DFT results

| compound | case | method | bond length from Cr to the ligand's alcohol O [Å] | d_min(Cr–OH2) [angstrom] | longest Cr–OH2 bond length [angstrom] |
|---|---|---|---|---|---|
| aqueous [Cr(C2H7NO)(H2O)5]³⁺ | octahedral, quartet, ligand bound by 1 alcohol O, protonated at amine N; ligand, in any protonation state: ethanolamine | B3LYP-D4/C-PCM with no outer waters | 1.842 | 2.022 | 2.075 |